Computed values

[DD-RSH-CAM] MgCd3S2Se2 (space group Amm2), neutral S vacancy (next to 2 Cd and 2 Mg), 32-atom cell: calculated widest gap near the Fermi level = 2.647 eV, calculated gap between filled and empty levels = 2.647 eV